First-principles data

According to r²SCAN, ordered Ti0.25Hf0.25Zr0.5 (No. 123) has an E_form of 0.10 eV per atom.
According to r²SCAN, Ba1 Cu2 P4 (No. 139) has a mean atomic volume of 19.0 Å³ per atom.